DFT results

At the r2SCAN+U shifted to the HSE06 gap level, Ba2Ni(BO3)2 (R-3m) shows an energy at which direct absorption first reaches 1 per micrometre of 5.53 eV, a calculated onset energy in excess of the band gap E_g of 0.36 eV, an energy at which direct absorption first reaches 10 per micrometre of 5.90 eV, a direct-transition absorption coefficient α(589 nm) of 0.00 per μm and an ideal solar cell efficiency for a 0.5 μm thick absorber with direct absorption only of 0.0 %.

According to r2SCAN shifted to the HSE06 gap, monoclinic Be2 Cd1 K2 S4 (C2/m) has an energy at which direct absorption first reaches 1 per micrometre of 4.10 eV, a calculated onset energy in excess of the band gap E_g of 0.73 eV, an energy at which direct absorption first reaches 10 per micrometre of 4.70 eV, a direct-transition absorption coefficient α(589 nm) of 0.00 per μm and an ideal solar cell efficiency for a 0.5 μm thick absorber with direct absorption only of 0.4 %.

According to r2SCAN+rVV10 shifted to the HSE06 gap, C15H18N2O2S (P-1) has an energy at which direct absorption first reaches 1 per micrometre of 3.98 eV, a calculated onset energy in excess of the band gap E_g of 0.04 eV, an energy at which direct absorption first reaches 10 per micrometre of 4.06 eV, a direct-transition absorption coefficient α(589 nm) of 0.00 per μm and an ideal solar cell efficiency for a 0.5 μm thick absorber with direct absorption only of 0.0 %.

At the r2SCAN+rVV10 shifted to the HSE06 gap level, monoclinic C8H7N3O (P2_1/c) shows an energy at which direct absorption first reaches 1 per micrometre of 4.30 eV, a calculated onset energy in excess of the band gap E_g of 0.06 eV, an energy at which direct absorption first reaches 10 per micrometre of 4.31 eV, a direct-transition absorption coefficient α(589 nm) of 0.00 per μm and an ideal solar cell efficiency for a 0.5 μm thick absorber with direct absorption only of 0.0 %.

According to r2SCAN+rVV10 shifted to the HSE06 gap, monoclinic Ag1 Bi1 Cl5 K1 (C2/c) has an energy at which direct absorption first reaches 1 per micrometre of 4.02 eV, a calculated onset energy in excess of the band gap E_g of 0.13 eV, an energy at which direct absorption first reaches 10 per micrometre of 4.37 eV, a direct-transition absorption coefficient α(589 nm) of 0.00 per μm and an ideal solar cell efficiency for a 0.5 μm thick absorber with direct absorption only of 0.0 %.

According to r2SCAN+rVV10 shifted to the HSE06 gap, monoclinic Cl6 I1 Li1 (C2/m) has an energy at which direct absorption first reaches 1 per micrometre of 3.07 eV, a calculated onset energy in excess of the band gap E_g of 0.33 eV, an energy at which direct absorption first reaches 10 per micrometre of 3.13 eV, a direct-transition absorption coefficient α(589 nm) of 0.00 per μm and an ideal solar cell efficiency for a 0.5 μm thick absorber with direct absorption only of 3.3 %.

At the r2SCAN+rVV10 shifted to the HSE06 gap level, Fr2RbEuCl6 (R-3m) shows an energy at which direct absorption first reaches 1 per micrometre of 2.80 eV, a calculated onset energy in excess of the band gap E_g of 0.05 eV, an energy at which direct absorption first reaches 10 per micrometre of 4.47 eV, a direct-transition absorption coefficient α(589 nm) of 0.00 per μm and an ideal solar cell efficiency for a 0.5 μm thick absorber with direct absorption only of 5.0 %.

According to r2SCAN+rVV10 shifted to the HSE06 gap, orthorhombic Ge1 Mn1 Rb2 S4 (Fddd) has an energy at which direct absorption first reaches 1 per micrometre of 3.32 eV, a calculated onset energy in excess of the band gap E_g of 0.21 eV, an energy at which direct absorption first reaches 10 per micrometre of 4.18 eV, a direct-transition absorption coefficient α(589 nm) of 0.00 per μm and an ideal solar cell efficiency for a 0.5 μm thick absorber with direct absorption only of 2.0 %.

At the r2SCAN shifted to the HSE06 gap level, olivine Cd2GeO4 shows an energy at which direct absorption first reaches 1 per micrometre of 3.57 eV, a calculated onset energy in excess of the band gap E_g of 0.75 eV, an energy at which direct absorption first reaches 10 per micrometre of 4.28 eV, a direct-transition absorption coefficient α(589 nm) of 0.00 per μm and an ideal solar cell efficiency for a 0.5 μm thick absorber with direct absorption only of 1.3 %.

At the r2SCAN shifted to the HSE06 gap+SOC level, monoclinic I4 K1 Na2 Tl1 (P2/m) shows an energy at which direct absorption first reaches 1 per micrometre of 3.65 eV, a calculated onset energy in excess of the band gap E_g of 0.12 eV, an energy at which direct absorption first reaches 10 per micrometre of 3.93 eV, a direct-transition absorption coefficient α(589 nm) of 0.00 per μm and an ideal solar cell efficiency for a 0.5 μm thick absorber with direct absorption only of 0.7 %.

At the r2SCAN+rVV10 shifted to the HSE06 gap level, triclinic C5H22B11NSn (P-1) shows an energy at which direct absorption first reaches 1 per micrometre of 4.58 eV, a calculated onset energy in excess of the band gap E_g of 0.06 eV, an energy at which direct absorption first reaches 10 per micrometre of 4.71 eV, a direct-transition absorption coefficient α(589 nm) of 0.00 per μm and an ideal solar cell efficiency for a 0.5 μm thick absorber with direct absorption only of 0.0 %.

At the r2SCAN shifted to the HSE06 gap level, orthorhombic F1 La3 N4 Si1 (Pnma) shows an energy at which direct absorption first reaches 1 per micrometre of 3.46 eV, a calculated onset energy in excess of the band gap E_g of 0.43 eV, an energy at which direct absorption first reaches 10 per micrometre of 3.84 eV, a direct-transition absorption coefficient α(589 nm) of 0.00 per μm and an ideal solar cell efficiency for a 0.5 μm thick absorber with direct absorption only of 1.7 %.

According to r2SCAN+rVV10 shifted to the HSE06 gap, tetragonal Rb1 Se4 Ta1 Tl2 (I-42m) has an energy at which direct absorption first reaches 1 per micrometre of 3.11 eV, a calculated onset energy in excess of the band gap E_g of 0.21 eV, an energy at which direct absorption first reaches 10 per micrometre of 3.31 eV, a direct-transition absorption coefficient α(589 nm) of 0.00 per μm and an ideal solar cell efficiency for a 0.5 μm thick absorber with direct absorption only of 3.4 %.

At the r2SCAN shifted to the HSE06 gap level, rhombohedral Ba2 Bi1 O6 Sb1 (R-3) shows an energy at which direct absorption first reaches 1 per micrometre of 3.98 eV, a calculated onset energy in excess of the band gap E_g of 1.11 eV, an energy at which direct absorption first reaches 10 per micrometre of 3.99 eV, a direct-transition absorption coefficient α(589 nm) of 0.00 per μm and an ideal solar cell efficiency for a 0.5 μm thick absorber with direct absorption only of 0.0 %.

According to r2SCAN shifted to the HSE06 gap, rhombohedral Cs2 F12 Ga3 Li1 (R-3m) has an energy at which direct absorption first reaches 1 per micrometre of 8.29 eV, a calculated onset energy in excess of the band gap E_g of 0.25 eV, an energy at which direct absorption first reaches 10 per micrometre of 9.09 eV, a direct-transition absorption coefficient α(589 nm) of 0.00 per μm and an ideal solar cell efficiency for a 0.5 μm thick absorber with direct absorption only of 0.0 %.

At the r2SCAN+rVV10 shifted to the HSE06 gap level, Cs2NaGaCl6 (P-3m1) shows an energy at which direct absorption first reaches 1 per micrometre of 5.08 eV, a calculated onset energy in excess of the band gap E_g of 0.27 eV, an energy at which direct absorption first reaches 10 per micrometre of 5.67 eV, a direct-transition absorption coefficient α(589 nm) of 0.00 per μm and an ideal solar cell efficiency for a 0.5 μm thick absorber with direct absorption only of 0.0 %.

According to r2SCAN shifted to the HSE06 gap, monoclinic Br1 C2 La1 O6 (C2/c) has an energy at which direct absorption first reaches 1 per micrometre of 5.01 eV, a calculated onset energy in excess of the band gap E_g of 0.05 eV, an energy at which direct absorption first reaches 10 per micrometre of 5.09 eV, a direct-transition absorption coefficient α(589 nm) of 0.00 per μm and an ideal solar cell efficiency for a 0.5 μm thick absorber with direct absorption only of 0.0 %.

According to r2SCAN+rVV10 shifted to the HSE06 gap, monoclinic B1 Cs3 S3 (P2_1/c) has an energy at which direct absorption first reaches 1 per micrometre of 3.75 eV, a calculated onset energy in excess of the band gap E_g of 0.24 eV, an energy at which direct absorption first reaches 10 per micrometre of 4.48 eV, a direct-transition absorption coefficient α(589 nm) of 0.00 per μm and an ideal solar cell efficiency for a 0.5 μm thick absorber with direct absorption only of 0.6 %.

At the r2SCAN shifted to the HSE06 gap level, triclinic Li2 O4 Rb2 Si1 (P-1) shows an energy at which direct absorption first reaches 1 per micrometre of 6.69 eV, a calculated onset energy in excess of the band gap E_g of 0.95 eV, an energy at which direct absorption first reaches 10 per micrometre of 7.31 eV, a direct-transition absorption coefficient α(589 nm) of 0.00 per μm and an ideal solar cell efficiency for a 0.5 μm thick absorber with direct absorption only of 0.0 %.

At the r2SCAN shifted to the HSE06 gap level, monoclinic Ba2 O21 Ta6 Te2 (C2/m) shows an energy at which direct absorption first reaches 1 per micrometre of 4.81 eV, a calculated onset energy in excess of the band gap E_g of 0.41 eV, an energy at which direct absorption first reaches 10 per micrometre of 5.17 eV, a direct-transition absorption coefficient α(589 nm) of 0.00 per μm and an ideal solar cell efficiency for a 0.5 μm thick absorber with direct absorption only of 0.0 %.

At the r2SCAN+rVV10 shifted to the HSE06 gap level, RaAu2F12 (P-4m2) shows an energy at which direct absorption first reaches 1 per micrometre of 4.20 eV, a calculated onset energy in excess of the band gap E_g of 0.17 eV, an energy at which direct absorption first reaches 10 per micrometre of 4.40 eV, a direct-transition absorption coefficient α(589 nm) of 0.00 per μm and an ideal solar cell efficiency for a 0.5 μm thick absorber with direct absorption only of 0.0 %.

According to r2SCAN shifted to the HSE06 gap, rhombohedral Al1 Be2 F8 K1 (R-3m) has an energy at which direct absorption first reaches 1 per micrometre of 9.16 eV, a calculated onset energy in excess of the band gap E_g of 0.17 eV, an energy at which direct absorption first reaches 10 per micrometre of 10.80 eV, a direct-transition absorption coefficient α(589 nm) of 0.00 per μm and an ideal solar cell efficiency for a 0.5 μm thick absorber with direct absorption only of 0.0 %.

At the r2SCAN+rVV10 shifted to the HSE06 gap level, hexagonal LaAg3(CN)6·3H2O (P6_3/mcm) shows an energy at which direct absorption first reaches 1 per micrometre of 3.25 eV, a calculated onset energy in excess of the band gap E_g of 0.01 eV, an energy at which direct absorption first reaches 10 per micrometre of 3.32 eV, a direct-transition absorption coefficient α(589 nm) of 0.00 per μm and an ideal solar cell efficiency for a 0.5 μm thick absorber with direct absorption only of 2.6 %.

At the r2SCAN+rVV10 shifted to the HSE06 gap level, tetragonal Cl5 Rb2 Tl1 Zn1 (I4/mcm) shows an energy at which direct absorption first reaches 1 per micrometre of 5.19 eV, a calculated onset energy in excess of the band gap E_g of 0.01 eV, an energy at which direct absorption first reaches 10 per micrometre of 5.54 eV, a direct-transition absorption coefficient α(589 nm) of 0.00 per μm and an ideal solar cell efficiency for a 0.5 μm thick absorber with direct absorption only of 0.0 %.

At the r2SCAN shifted to the HSE06 gap level, monoclinic Bi1 F5 Hg1 (C2/c) shows an energy at which direct absorption first reaches 1 per micrometre of 4.93 eV, a calculated onset energy in excess of the band gap E_g of 0.36 eV, an energy at which direct absorption first reaches 10 per micrometre of 5.41 eV, a direct-transition absorption coefficient α(589 nm) of 0.00 per μm and an ideal solar cell efficiency for a 0.5 μm thick absorber with direct absorption only of 0.0 %.

According to r2SCAN+rVV10 shifted to the HSE06 gap, C16H28CuN4O14 (P-1) has an energy at which direct absorption first reaches 1 per micrometre of 4.94 eV, a calculated onset energy in excess of the band gap E_g of 0.56 eV, an energy at which direct absorption first reaches 10 per micrometre of 6.17 eV, a direct-transition absorption coefficient α(589 nm) of 0.00 per μm and an ideal solar cell efficiency for a 0.5 μm thick absorber with direct absorption only of 0.0 %.

According to r2SCAN shifted to the HSE06 gap, orthorhombic Cs1 O6 Sb1 W1 (Ima2) has an energy at which direct absorption first reaches 1 per micrometre of 4.62 eV, a calculated onset energy in excess of the band gap E_g of 0.26 eV, an energy at which direct absorption first reaches 10 per micrometre of 4.81 eV, a direct-transition absorption coefficient α(589 nm) of 0.00 per μm and an ideal solar cell efficiency for a 0.5 μm thick absorber with direct absorption only of 0.0 %.

According to r2SCAN shifted to the HSE06 gap, trigonal Ag1 Bi1 Cr2 O8 (P-3m1) has an energy at which direct absorption first reaches 1 per micrometre of 3.20 eV, a calculated onset energy in excess of the band gap E_g of 0.21 eV, an energy at which direct absorption first reaches 10 per micrometre of 3.32 eV, a direct-transition absorption coefficient α(589 nm) of 0.00 per μm and an ideal solar cell efficiency for a 0.5 μm thick absorber with direct absorption only of 2.7 %.

At the r2SCAN+U+rVV10 shifted to the HSE06 gap level, triclinic C10H22CoN4O16P4 (P-1) shows an energy at which direct absorption first reaches 1 per micrometre of 5.83 eV, a calculated onset energy in excess of the band gap E_g of 0.75 eV, an energy at which direct absorption first reaches 10 per micrometre of 5.91 eV, a direct-transition absorption coefficient α(589 nm) of 0.00 per μm and an ideal solar cell efficiency for a 0.5 μm thick absorber with direct absorption only of 0.0 %.

According to r2SCAN+U+rVV10 shifted to the HSE06 gap, tetragonal Cl7 Cs2 Mn2 Rb1 (I4/mmm) has an energy at which direct absorption first reaches 1 per micrometre of 5.62 eV, a calculated onset energy in excess of the band gap E_g of 0.16 eV, an energy at which direct absorption first reaches 10 per micrometre of 5.75 eV, a direct-transition absorption coefficient α(589 nm) of 0.00 per μm and an ideal solar cell efficiency for a 0.5 μm thick absorber with direct absorption only of 0.0 %.

According to r2SCAN+U shifted to the HSE06 gap, rhombohedral F6 Li2 Mg1 V1 (R3) has an energy at which direct absorption first reaches 1 per micrometre of 7.74 eV, a calculated onset energy in excess of the band gap E_g of 3.42 eV, an energy at which direct absorption first reaches 10 per micrometre of 9.95 eV, a direct-transition absorption coefficient α(589 nm) of 0.00 per μm and an ideal solar cell efficiency for a 0.5 μm thick absorber with direct absorption only of 0.0 %.

At the r2SCAN shifted to the HSE06 gap level, triclinic Al4 Mg2 O18 Si5 (P1) shows an energy at which direct absorption first reaches 1 per micrometre of 7.37 eV, a calculated onset energy in excess of the band gap E_g of 1.10 eV, an energy at which direct absorption first reaches 10 per micrometre of 8.61 eV, a direct-transition absorption coefficient α(589 nm) of 0.00 per μm and an ideal solar cell efficiency for a 0.5 μm thick absorber with direct absorption only of 0.0 %.